Calculated properties

With HSE06, we obtain for the (010) surface of Cs2K2OsO4 (C2/m) (9.6 Å film) a highest spin magnetic moment among all atomic sites of 0.998 Bohr magnetons.